Simulation summary

| Formula | Space group | System | Functional | Remark | Isotropic ⁶⁹Ga hyperfine coupling a [MHz] | Axial ⁶⁹Ga hyperfine coupling b (A∥ = a + 2b) [MHz] |
|---|---|---|---|---|---|---|
| beta-Ga$_{2}$O$_{3}$ | - | complex of a gallium interstitial and calcium at the gallium position, charge +1, spin 1/2, on the Ga site with 6 O at a mean 2.00 Å, about C1 symmetry, nucleus: Ga with 4 O at 1.86 to 1.93 Å and 1 Ga at 2.47 Å, part of the defect, 2.47 Å from the atom with the most spin | PBEsol on HSE06 geometries | this charge is never the stable one; the isotropic part lacks core polarization | 932 | 34.7 |
| wurtzite GaN | - | complex of lithium at the gallium position and iron at the gallium position, charge +1, spin 3, about Cs symmetry, nucleus: Ga with 4 N at 1.93 to 1.96 Å, 3.2 Å from the atom with the most spin, mean of 2 alike, the lower in isotropic coupling's size of 2 such | DD-PBE0 on HSE06 geometries | may be spin-contaminated; the isotropic part lacks core polarization | -10.1 | 1.07 |
| 3C-GaP | - | arsenic at the gallium position, charge -1, spin 1/2, about C3v symmetry, nucleus: Ga with 4 P at 2.35 to 2.36 Å, 6.97 Å from the atom with the most spin, mean of 3 alike | DD-PBE0 on HSE06 geometries | a mean over unlike nuclei or directions; the isotropic part lacks core polarization | 31.6 | 1.16 |
| zinc-blende GaAs | F$\bar{4}$3m, No. 216 | interstitial iron, charge +2, spin 2, about C3v symmetry, nucleus: Ga with 4 As at 2.43 to 2.54 Å and 1 Fe at 2.86 Å, 2.86 Å from the atom with the most spin, mean of 3 alike | HSE | the isotropic part lacks core polarization | 2.33 | 2.23 |
| ordered Hf$_{0.5}$Zr$_{0.5}$O$_{2}$ | Pc, No. 7 | complex of nitrogen at the oxygen position and gallium at the hafnium position, polar orthorhombic phase, Hf and Zr in alternate (001) planes, charge +1, spin 1/2, on the O site with 2 Hf and 1 Zr at a mean 2.11 Å, about C1 symmetry, nucleus: Ga with 4 O at 1.86 to 2.15 Å and 1 N at 1.92 Å, part of the defect, 1.92 Å from the atom with the most spin | HSE | the isotropic part lacks core polarization | -161 | 3.11 |
| alpha-Al$_{2}$O$_{3}$ | - | complex of gallium at the aluminum position and gallium at the aluminum position, charge -1, spin 1/2, about C1 symmetry, nucleus: Ga with 4 O at 1.98 to 2.27 Å, part of the defect and with the most spin | PBEsol on HSE06 geometries | this charge is never the stable one; the isotropic part lacks core polarization | 7488 | 2.29 |
| alpha-quartz SiO2 | P3221 | Ga on Si's site next to interstitial Cu, charge +1, spin 1/2, about C1 symmetry, nucleus: Ga with 4 O at 1.74 to 1.91 Å, part of the defect, 2.8 Å from the atom with the most spin | r2SCAN on HSE06 geometries | the isotropic part lacks core polarization; in a test radical the isotropic part was over 25% off the all-electron value | -16.3 | 0.44 |
| B1 MgO | - | complex of lithium at the magnesium position and gallium at the magnesium position, charge +1, spin 1/2, about Cs symmetry, nucleus: Ga with 6 O at 1.99 to 2.06 Å, part of the defect, 3.61 Å from the atom with the most spin | HSE | HSE06, which gave the structure, may spread the hole too far; the isotropic part lacks core polarization | -4.16 | 0.34 |